{"formula": "CuGa3As2Se2", "sg": "P-4m2, No. 115", "case": "P = 4.5 GPa", "xc": "HSE06", "volume [Å³ per atom]": 21.3}
{"formula": "HfZrInN", "sg": "P-3m1, No. 164", "xc": "rev-vdW-DF2", "volume [Å³ per atom]": 17.0}